DFT results

Within r2SCAN+rVV10, a Si atom (bonded to H and 3 C) of intact adsorbed SiHMe3 on bare anatase-phase TiO2 (101) substrate (at a coverage of 0.86/nm²) is found to have a bond length Si-H of 1.51 Å, a bond length Si-C of 1.86 Å and a height above the adsorbate-free surface's top heavy atom of 2.4 Å.

A Si atom (in C4H12N2Si; bonded to H and 2 N, and to N of the surface) of the adsorbed product of the step N-SiH(NMe2)2* + H → N-SiH(NMe2)(NMeCH2)* + H2 (earlier: SiH(NMe2)3 binds at N-H and loses NMe2 as HNMe2) on β-Si3N4(0001) with 6.0 NH2 and 6.0 NH per nm² (coverage 0.67 per nm²) was studied in r2SCAN+rVV10 (remark: the product may have lower forms), where its bond length Si-H equals 1.49 Å, its shortest bond length Si-N equals 1.71 Å, its longest bond length Si-N equals 1.75 Å, its bond length Si-N (to the surface) equals 1.70 Å and its height above the adsorbate-free surface's top heavy atom equals 1.6 Å.